Computed values

B2GP-PLYP-D3(BJ)//ωB97X-D3(BJ) gives the gas-phase ion-pair formation e⁻ + Mg(NMe2)(OH) → Mg(OH)⁻ + NMe2⁺ (rearranged) + e⁻ (remark: not checked against measurements) a thermodynamic energy threshold E<sub>thr</sub> at 0 K of 7.52 eV. HSE06-D3(BJ)//r2SCAN+rVV10 predicts that the ligand transfer Cl* + Hhfac → hfac* + HCl, which hands hfac to a top Hf atom (originally bonded to 4 O and 3 Cl) on chlorinated monoclinic HfO2(-111), with 9.2 Cl per nm² (1.31 nm² cell) (remark: r2SCAN+rVV10 missed its lab check on barriers; a far lower form of the product probably exists; a lower path may exist; includes the strain of a crowded layer; the saddle may be that of another motion) has a reverse reaction barrier with the products still adsorbed of 0.69 eV. LDA gives polar orthorhombic (Pca21) Hf<sub>0.25</sub>Zr<sub>0.75</sub>O<sub>2</sub> with Ti on 3.12% of the cation sites (fully relaxed, single Zr<sub>24</sub>Hf<sub>7</sub>TiO<sub>64</sub> SQS) an average clamped static dielectric constant of 24.7, an ε<sub>11</sub>^S (static, a = long axis) of 21.5, a clamped static relative permittivity along b of 27.2 and a κ along the polar axis c (static, fixed strain) of 25.3. r2SCAN+rVV10 gives one He atom in borosilicate glass with four B to 15 Si (modelled as Si30B8O72) (at one cell's lowest site, centred 3.09 Å from the nearest atom of the undisturbed glass, closest contact He to O 3.10 Å, at rest) (remark: the glass is a bond-switching model) a highest harmonic normal-mode frequency of the gas species with the glass network fixed of 80 1/cm. GGA-PBEsol gives the band of the Si-O stretch of OH bonded to Si (mixed with the bend of OH bonded to Si; motion of the slab's own bonds; one mode per cell) at the reacting site after the step O-H* + (O)2MoCl3* → (O)3MoCl2* + HCl (earlier: MoCl5 binds at O-H and loses Cl as HCl, then the grafted group loses Cl as HCl to another O-H) on amorphous SiO<sub>2</sub> slab bearing 4.1 OH per square nanometer of surface (lateral cell size 1.5 nm²) (remark: not checked against measurements; one small patch, and a learned potential made the glass; the product may have lower forms) an infrared band strength per cell for out-of-plane polarisation of 3.6 km/mol. r2SCAN+rVV10//rev-vdW-DF2 predicts that the reaction CHCCCHCHO* → CHCCCHCO* + H* on Rh(100) (remark: not checked against measurements) has a reaction energy with each species adsorbed separately of -0.51 eV. B3LYP-D4/C-PCM gives the first transition state in the aqueous cleavage of the Si-O bond of Si(OH)3-OB(OH)2 (a cluster model of borosilicate glass) by H2F3⁻ (3 further explicit waters, etchant at 1 mol/L, associative path; at this point: Si-F forms) a Si-O bond distance (bond to the leaving group) of 1.657 Å, an absolute value of the imaginary frequency of 155 1/cm, a forming Si–F bond distance of 2.255 Å and an angle between the incoming and leaving groups at the reaction center of 178 degrees. RPBE//rev-vdW-DF2 gives AlHCl2 adsorbed on Al-terminated NiAl(100) (remark: the same calculation in rev-vdW-DF2 missed its lab check) an adsorption energy (negative values indicate binding) of -1.78 eV and a formation energy w.r.t. Al(s) + HCl(g) + H<sub>2</sub>(g) of -3.40 eV. r2SCAN + one-dimensional multiphonon theory with HSE06 coupling predicts that Si-site Sc in Si<sub>2</sub>N<sub>2</sub>O in Cmc2<sub>1</sub>, No. 36 (total magnetic moment 1 μB for q = 0 and 0 μB for q = -1) (remark: from an extrapolated curve; near or past the s-wave limit, so it only shows fast capture; such values missed their lab check badly, and real capture can be far faster) has a σ<sub>p</sub>(T = 300 K) for direct multiphonon capture of a hole at a defect of charge -1 of 8.6e-13 cm². ωB97M-V/C-PCM//B3LYP-D4 gives the hydrolysis of the Si-Si bond in Si(OH)<sub>3</sub>-Si(SiH<sub>3</sub>)<sub>3</sub> (a cluster model of silicon) in aqueous solution (3 additional explicit water molecules, pure water, associative mechanism) (remark: this method missed its lab check; the change with temperature is unreliable) a log10 of the Eyring rate constant per bond (s⁻¹) in pure water at 80 °C of 0.9 and a log10 of the Eyring rate constant per bond (s⁻¹) in pure water at 160 °C of 1.6. optB88-vdW//rev-vdW-DF2 predicts that the reaction SiH3Cl* → SiH2Cl* + H* on Co/Si-terminated CoSi(100) precovered with 2.6 acac per nm² (1.56 nm² cell, acac: acetylacetonate) (remark: not checked against measurements) has a reaction energy with each species adsorbed separately of -0.32 eV. r2SCAN on HSE06 geometries predicts that Ge on Al's site next to a vacancy of N in wurtzite AlN in P63mc (charge +1, spin 1/2, about Cs symmetry, nucleus: Al with 3 N at 1.86 to 1.87 Å, 3.14 Å from the atom with the most spin) (remark: the isotropic part lacks core polarization) has an isotropic hyperfine parameter a for ²⁷Al of 77.4 MHz and a ²⁷Al anisotropic hyperfine constant b (A∥ = a + 2b) of 8.86 MHz. harmonic transition-state theory on optB88-vdW//rev-vdW-DF2 predicts that the reaction Ir(EtCp)(cod)* → Ir(cod)* + (EtCp)* on Ir(211) precovered with 7.7 NH per nm² (1.82 nm² cell, cod: 1,5-cyclooctadiene) (remark: the same calculation in rev-vdW-DF2 missed its lab check on clean surfaces' barriers; an adsorbed state may be short-lived; the saddle has no imaginary mode on a rigid slab; DFT didn't follow the whole path; may be too fast, as any rise to the separated fragments isn't counted) has a log10 of the forward rate constant in s⁻¹ at 200 °C of 1.4, a log10 of the forward rate constant in s⁻¹ at 300 °C of 3.4 and a log10 of the forward rate constant in s⁻¹ at 400 °C of 4.9. RPBE on rescaled PBEsol geometries gives adsorbed atomic B on the (111) surface of Cu in Fm-3m, No. 225 (stepped (557) face without reconstruction, close-packed A ledges with square microfacets, 12.4 Å terrace width, one B adatom per 7.6 Å of ledge, occupying an fcc hollow midway between ledges and binding 3 terrace Cu atoms) (remark: not checked against measurements) a relative energy ΔE with respect to the most favorable terrace site of 0.04 eV. rev-vdW-DF2 gives Hf in place of one N atom in the top plane of the N-terminated ε-TaN(10-11) surface (Hf relaxes off the site) a Hf height above the topmost atoms of the clean surface of 0.92 Å, a deviation of the hafnium atom from the regular lattice position of 1.57 Å, a shortest Hf–N distance of 2.14 Å, a shortest Hf–Ta distance of 2.73 Å, a net Bader charge of Hf of 0.57 e and a Δr<sub>max</sub> (host atoms) of 0.17 Å. r2SCAN on r2SCAN+rVV10 geometries predicts that a free-standing (101) slab of polar orthorhombic (Pca21) Hf<sub>0.5</sub>Zr<sub>0.5</sub>O<sub>2</sub> with 6 cation layers ((1×2) slab polarized along c, alternating planes of hafnium and zirconium, 1 O²⁻ per 74 Å² cell taken from the negative face and placed on the positive face) (remark: not checked against measurements) has a vacuum level of the positively polarized surface relative to the negatively polarized surface of 0.35 eV.